Computed values

formula & system & theory & remark & ¹⁷O C_Q [MHz] \\
\hline
amorphous phase of InGaZnO4 (3 K/ps quench) & O atom (bonded to 2 In and 1 Ga at 1.83 to 2.20 Å), quenched sample no. 1, free of defects & HSE06 on r²SCAN geometries & such values missed their lab check; a learned potential made the glass & -5.29 \\